Simulation summary

formula  symmetry  theory  remark  mixing energy relative to HfFeGe and HfFePb in the P6̄2m structure [meV/atom]
Pb₂Fe₃Hf₃Ge  P6̄, #174  DFT-PBE  doubtful: it includes the strain energy of another functional's geometry  -12.74